First-principles data

hydrogen interstitial defect in a-Ga-Zn-O, Ga/Zn = 1/5 (structure 2, 150 atoms per cell) was studied in HISS (remark: a learned potential made the glass; the activation energy is too high, to judge by measurements), where its long-range migration barrier from the deepest site (charge +1) equals 1.79 eV.
hydrogen interstitial defect in amorphous In-Ga-Zn oxide of metal composition In:Ga:Zn = 1:2:1 (structure 8, 171 atoms per cell) was studied in HSE06 (remark: a learned potential made the glass; the activation energy is too high, to judge by measurements), where its long-range migration barrier from the deepest site (charge +1) equals 1.50 eV.